tetragonal Ta2Ir2InSb (No. 122), wavelength: 365 / HSE06 with independent particles / HSE06 absorption coefficient at 365 nm 100.92 per μm / electronic dielectric constant ε_∞ (HSE06, IPA) 14.73